r2SCAN meta-GGA gives BaZnGa2 (R-3m) a mean Bader basin volume (Ba) of 30.0 Å³, a mean Bader basin volume (Zn) of 20.1 Å³ and a mean Bader basin volume (Ga) of 25.3 Å³.

HSE06 hybrid DFT predicts that C20H16CoN6O10 (P-1, no. 2) has a computed least direct gap of 3.95 eV.

r2SCAN meta-GGA gives Hf7O15Sr (P-1, no. 2) a volume of 12.0 Å³ per atom.

r2SCAN meta-GGA gives AlO2Tl (R32, no. 155) a field gradient Vzz (Tl) of -3.50 ×10²¹ V/m², a field gradient's asymmetry (Tl) of 0.00, a field gradient Vzz (Al) of -0.17 ×10²¹ V/m², a field gradient's asymmetry (Al) of 0.00, a quadrupole coupling size (Al) of 0.601 MHz and a highest NQR line (Al) of 0.180 MHz.

r2SCAN meta-GGA predicts that CoGa5Y (P4/mmm, no. 123) has a unscreened plasma energy of free electrons of 4.76 eV, a least unscreened plasma energy over polarisations of 3.64 eV, a lowest plasmon of 14.85 eV, a sunlight absorbed by an opaque piece of 41 %, a daylight through a 10 nm film of 15 % and a width of hyperbolic range of 0.00 eV.

r²SCAN+rVV10 predicts that IrLa8S3Se4 (R-3m, no. 166) has a states at the Fermi level per eV per atom of its element (La 5d) of 0.77, a states at the Fermi level per eV per atom of its element (La 4f) of 0.099, a states at the Fermi level per eV per atom of its element (Ir 5d) of 0.080, a states at the Fermi level per eV per atom of its element (Se 4p) of 0.047 and a states at the Fermi level per eV per atom of its element (S 3p) of 0.042.

r²SCAN+rVV10 predicts that Ba2CeHgSe5 (Cmc21) has a band centre from the valence band top (filled shells, Hg 5d) of -6.44 eV, an electrons per atom (filled shells, Se 4p) of 4.9 and a band centre from the valence band top (filled shells, Se 4p) of -1.72 eV.

r2SCAN meta-GGA gives AgAu3Ca4 (I4/mmm, no. 139) an interband ε2 (3 eV) of 4.4 and an interband ε2 (5 eV) of 5.4.

HSE06 hybrid DFT gives O6TaTeTl (P312, no. 149) a computed band gap of 2.49 eV.

r2SCAN meta-GGA predicts that Sr2Rh2ZnGa (Ibam) has an interband ε2 (0.5 eV) of 53, an interband ε2 (0.75 eV) of 40, an interband ε2 (1 eV) of 24, an interband ε2 (1.25 eV) of 26, an interband ε2 (1.5 eV) of 23 and an interband ε2 (2 eV) of 17.

r2SCAN meta-GGA predicts that Ra2CmF8 (C2/m) has an electron mass (along b) of 3.6 m_e and an electron mass (along c) of 5.7 m_e.

r2SCAN meta-GGA gives B2 InPd a unscreened plasma energy of free electrons of 8.00 eV, a lowest plasmon of 11.58 eV, a plasmonic quality −ε1/ε2 at 633 nm of 0.58, a sunlight absorbed by an opaque piece of 30 %, a daylight through a 10 nm film of 45 % and a mean interband ε2 from 800 to 2500 nm of 1.7.

r2SCAN meta-GGA gives AgHf2Nb (P4/mmm, no. 123) an interband ε2 (3 eV) of 14 and an interband ε2 (5 eV) of 11.

r²SCAN+rVV10 predicts that AgPaPb2S5 (Cmc21, no. 36) has a distance to the next valence band of 0.00 eV.

HSE06 hybrid DFT predicts that Au2PRb (Cmcm, no. 63) has a computed band gap of 1.61 eV.

r2SCAN meta-GGA predicts that Ta2CuGa3 (P63/mmc) has a unscreened plasma energy of free electrons of 2.63 eV, a least unscreened plasma energy over polarisations of 2.31 eV, a lowest plasmon of 18.14 eV, a sunlight absorbed by an opaque piece of 46 %, a daylight through a 10 nm film of 19 % and a width of hyperbolic range of 0.00 eV.